Computed values

When ZnHfS2O (space group Cc) is calculated with HSE06 hybrid DFT, the transverse speed of sound in a polycrystal is 2.881 km/s and the elastic Debye temperature is 369.2 K.
We ran Stillinger-Weber (force field) on ordered Cd₀.₂₅Hg₀.₅Zn₀.₂₅Te (space group Pm, #6) and found that its transverse speed of sound in a polycrystal is 1.569 km/s and its elastic Debye temperature is 164.4 K.